{"formula": "Ta(NH)Cl5 adsorbed on the N-terminated (10-11) surface of ε-TaN", "xc": "rev-vdW-DF2", "shortest bond from adsorbate Ta to surface Ta [Å]": 3.31, "closest Cl(ads)–Ta(surf) contact [Å]": 2.44, "closest N(ads)–Ta(surf) contact [Å]": 2.10, "longest intra-adsorbate Ta-Cl bond length [Å]": 2.63, "d(Ta–N) in the adsorbate [Å]": 2.06, "d(N–H) in the adsorbate [Å]": 1.03}